Simulation summary

When CoAl6Ge2 (space group P-6, #174) is calculated with MACE-MPA-0 (machine-learned potential), the elastic modulus C11 is 83.07 GPa, the elastic modulus C12 is 90.25 GPa, the elastic modulus C13 is 53.91 GPa, the elastic modulus C33 is 101.0 GPa and the elastic modulus C44 is 9.38 GPa.

When Li2AlH5 (space group P4/mmm, #123) is calculated with SevenNet-l3i5 (machine-learned potential) (remark: doubtful: the cell is unstable against strain in DFT), the elastic modulus C11 is 90.61 GPa, the elastic modulus C12 is 4.95 GPa, the elastic modulus C13 is 16.40 GPa, the elastic modulus C33 is 114.9 GPa and the elastic modulus C44 is -32.51 GPa.

When Y2Pt6B (space group Fm-3m, #225) is calculated with DFT-HSE06 (remark: doubtful: the cell is unstable against strain in DFT), the elastic modulus C11 is 173.1 GPa, the elastic modulus C12 is 196.1 GPa and the elastic modulus C44 is -117.4 GPa.

When RePt3 (space group P6_3/mmc, #194) is calculated with SevenNet-0 (machine-learned potential), the elastic modulus C11 is 259.5 GPa, the elastic modulus C12 is 288.4 GPa, the elastic modulus C13 is 280.5 GPa, the elastic modulus C33 is 387.3 GPa and the elastic modulus C44 is 40.43 GPa.